DFT results

Within SevenNet-0 (machine-learned potential), F6 Ir1 K1 (R-3m, no. 166) is found to have a frequency of the lowest Γ-point optical mode (negative values denote imaginary frequencies) of -40.68 1/cm.